Compound	Symmetry	Case	Functional	Remark	Result
Cu4Au3Rh	C2/m, No. 12	(100) facet, 4.0 Å thick layer	r²SCAN	-	DOS within ~0.2 eV of EF 0.542 states/eV per atom
Na2Li2CaBi2	R-3m	Sn substituting for Bi, 1 in 8	rev-vdW-DF2	-	theoretical width of the largest electronic gap close to EF 0.386 eV; theoretical HOMO-LUMO gap 0.000 eV
ZnMg2S2Se	Cmc21, No. 36	(100) facet, 11.9 Å thick layer	DFT-LDA	-	theoretical minimum direct band gap 2.579 eV
ullmannite-type IrSbSe	-	(001) facet, 12.4 Å thick layer	HSE	-	VBM depth below vacuum 5.29 eV
Ni2CoTe2	Ibam, No. 72	(010) facet, 15.5 Å thick layer	HSE	-	theoretical bandgap 0.00 eV
Zn3Y2Ge	Fmmm, No. 69	neutral V_Ge, pure-element reservoirs, 36-atom supercell	optPBE-vdW	doubtful: it includes the strain energy of another functional's geometry	formation enthalpy 2.27 eV
ZnTlCl3	C2/m, No. 12	(001) facet, 9.7 Å thick layer	HSE12	-	VBM depth below vacuum 8.07 eV
Al3NbTi2	Cmmm, No. 65	-	r²SCAN	-	formation energy -0.44 eV/atom
ZnPd2CoSc4	R-3m, No. 166	neutral O_i, 32-atom host supercell	r²SCAN	-	DOS within ~0.4 eV of EF 0.592 states/eV per atom
AlGaInP3	Cmc21, No. 36	(110) facet, 3.9 Å thick layer	HSE	-	CBM depth below vacuum 3.16 eV
Ga2In4P3Sb3	C2, No. 5	neutral P_In (site 2 of 2), pure-element reservoirs, 24-atom supercell	DFT-LDA	doubtful: it includes the strain energy of another functional's geometry	formation enthalpy 1.94 eV
PtAu3	C2/m	-	HSE	-	DOS within ~0.4 eV of EF 0.195 states/eV per atom
Rh2Mg2Sr	P4/mbm, No. 127	-	HISS	-	DOS within ~0.2 eV of EF 0.208 states/eV per atom
Co2HoSi2	I4/mmm, No. 139	(100) facet, 5.7 Å thick layer	GGA-PBEsol	-	magnetization M 0.75 μB/atom
WHf2Si2	P4/mbm, No. 127	(100) facet, 16.5 Å thick layer	HSE	-	E_vac − EF 4.13 eV
Sr2LaFe3O9	P-3m1	Ru substituting for Fe (site 1 of 2), 1 in 9	r²SCAN	-	a 5.470 Å; unit cell dimension c 6.696 Å; ⟨dNN⟩ (dopant site, 6-fold coordination) 1.948 Å; change in average atomic volume 1.458 %
In5Ag12Au2	C2/m, No. 12	(100) facet, 13.1 Å thick layer	r²SCAN	-	DOS within ~0.2 eV of EF 0.326 states/eV per atom
VLuO3 perovskite	-	(100) facet, 11.1 Å thick layer	HSE	doubtful: the result may have an error that comes from the set-up or the analysis	maximum local spin moment 1.620 μ_B
LaIr3Rh2	Cmmm	-	PBEsol+DMFT	-	maximum long-time d-shell magnetic moment in the paramagnetic phase 0.129 μ_B; largest instantaneous d-electron local moment 1.258 μ_B; quasiparticle mass enhancement 1.085
AlGa2BAs4	Cm, No. 8	-	GGA-PBEsol	without LO-TO splitting	top zone-centre optical mode 600 1/cm
NiMoTiHf	F-43m, No. 216	(110) facet, 6.6 Å thick layer	HSE	-	theoretical bandgap 0.00 eV
ZnCoIr2	P4mm, No. 99	(110) facet, 3.8 Å thick layer	BEEF-vdW	-	DOS within ~0.2 eV of EF 1.296 states/eV per atom; DOS spin polarization near EF -12.96 %; maximum local spin moment 1.666 μ_B
Co2Ir	C2/m, No. 12	(001) facet, 11.6 Å thick layer	GGA-PBEsol	-	DOS within ~0.2 eV of EF 1.369 states/eV per atom; DOS spin polarization near EF -7.86 %; maximum local spin moment 1.764 μ_B
Sc6PtSn2	P31m	-	r2SCAN-L	-	DOS within ~0.4 eV of EF 1.234 states/eV per atom